Formula	Symmetry	System	Method	Remark	Result
Ag2Cu3	R-3m	-	vdW-DF-cx	doubtful: it includes the strain energy of another functional's geometry	ΔEf 0.11 eV per atom
ordered CdS0.5Te0.5	Pmc2_1	-	r2SCAN meta-GGA	-	calculated smallest direct gap 1.092 eV
CuHf4Rh	P4/mmm	Ag-for-Cu substitution, 1/4 substitution	HSE12	-	DOS within ~0.4 eV of EF 0.417 states/eV per atom
pseudobrookite O5Sc2Ti (001) surface	-	20.0 Å thick film	vdW-DF3-opt1	-	CBM depth below vacuum 4.18 eV